compound & symmetry & system & method & result \\
\hline
HfTi3 & P4/mmm & +2.25% shear strain between [110] and [001] & PET-OMAD-S (machine-learned potential) & minimum optical phonon frequency ω_min at the Γ point (imaginary modes negative) 99.55 cm⁻¹ \\
H₂NbSbO₆ & R3̄ & - & AM05 & calculated E_gap 1.9 eV \\
MnFeCo₃Ni₃ intermetallic & P4mm & - & WC & DOS within ~0.2 eV of E_F 1.073 states/eV per atom; spin polarisation in the vicinity of the Fermi level -20.84 %; max. atomic spin moment m_s 2.973 Bohr magnetons \\
VNbO₄ (vanadium niobium oxide) & Cmmm & spins alternating (110) planes & PBE+U & magnetic moment per atom 0.0 μB/atom \\